Calculations on a slab cut parallel to the (111) plane of GaRh3 (about 13 Å thick, with Pt for the outermost Ga) with DFT (PBEsol) yield a WF of 5.40 eV. Calculations on an In6La5Y(010) slab (space group Immm) (7.7 Å film) with DFT (PBEsol) yield a WF of 3.69 eV. With HSE06 hybrid DFT, we obtain for a PRuS(001) slab (space group P21/c) (8.1 Å film) (remark: doubtful) a WF of 5.05 eV. Calculations on a Pt2TiZn2(001) slab (space group C2/m) (8.8 Å film) with DFT-LDA yield a WF of 4.52 eV.